Simulation summary

Crystal & Symmetry & System & Method & Remark & Result \\
\hline
BaSrCdMoO6 & F-43m & - & LDA+U & - & mean electron mass 1.94 m_e \\
Ag3Mg2Ca & P4/mmm, #123 & - & r²SCAN & without LO-TO splitting & top optical phonon 227 cm-1 \\
Ba2Ga2TaNbO10 & P-1 & -1.2% biaxial strain in the (001) plane & r²SCAN & - & energy relative to the unstrained cell 1.911 meV/atom; mean in-plane stress, positive in tension -1.809 GPa \\
SrCd4O5 & I4/m, #87 & - & SOGGA & doubtful: the gap is so narrow that the bands may be inverted & hole mass (harmonic mean over directions) 1.222 m_e \\
TlIrNbLi & F-43m, #216 & - & PBEsol on HSE06 bands + spin-orbit coupling & - & electron mobility at 300 K (mean over directions) 35.52 cm²/(V s); hole mobility at 300 K (mean over directions) 433.3 cm²/(V s) \\
Th2As2Se & P-3m1, #164 & - & mBEEF & doubtful & hole mass (harmonic mean over directions) 0.663 m_e \\
BiK2Cs & Fm-3m, #225 & - & HLE16 & - & calculated smallest direct gap 1.155 eV \\
Y6Al2O & Fm-3m & - & r²SCAN & - & electron-phonon coupling constant λ 0.558; electrons' mean free path at 300 K 3.250 nm \\